Simulation summary

stannite Cu2CdSnTe4, indium on the cadmium site, 1 out of 4 by TASK => computed energy separation between the highest filled and lowest empty states 0.000 eV
AgC4N3 (Ima2, No. 46), boron on the nitrogen site (site 2 of 2), 16.7% B doping by GW (G0W0@r2SCAN) => computed energy separation between the highest filled and lowest empty states 2.853 eV
Sr2PtH6 (Cmce, No. 64), neutral native hydrogen interstitial, cell size N_atoms = 36 by HSE06 => computed energy separation between the highest filled and lowest empty states 0.000 eV
CaMn2NAs (Cmcm, No. 63), neutral arsenic monovacancy, cell size N_atoms = 30 by PBEsol => computed energy separation between the highest filled and lowest empty states 0.000 eV
monoclinic As2Te3, cadmium on the tellurium site (site 3 of 3), 1 out of 18 by rVV10 => computed energy separation between the highest filled and lowest empty states 0.136 eV
ordered In0.625Ga0.375As0.375Sb0.625 (Cm, No. 8), neutral indium monovacancy (site 4 of 5), cell size N_atoms = 32 by PBEsol => computed energy separation between the highest filled and lowest empty states 0.000 eV
Cd7S4Se2Te (R3m, No. 160), neutral selenium monovacancy (site 2 of 2), cell size N_atoms = 42 by SOGGA => computed energy separation between the highest filled and lowest empty states 0.000 eV
ordered In0.5Ga0.5S0.5Te0.5 (P-6m2, No. 187), iodine on the tellurium site, 1 out of 8 by r2SCAN+D3(BJ)-ATM => computed energy separation between the highest filled and lowest empty states 0.000 eV